{"formula": "MgO", "sg": "No. 225", "case": "Pt substituting for Mg (PtMg), net charge -2 e", "xc": "DFT-r2SCAN", "remark": "such values missed their lab check, which had only other elements; the frozen core may make Mg's shifts 10 to 20% too large", "initial-state Mg 2p binding-energy shift from the perfect crystal (one atom 2.3 Å from the defect's centre) [eV]": -0.91, "initial-state Mg 2p binding-energy shift from the perfect crystal (mean over 4 atoms 2.6 Å from the defect's centre) [eV]": -0.64, "initial-state Mg 2p binding-energy shift from the perfect crystal (mean over 2 atoms 3.2 Å from the defect's centre) [eV]": -1.15, "initial-state Mg 2p binding-energy shift from the perfect crystal (mean over 2 atoms 4.4 Å from the defect's centre) [eV]": -1.06}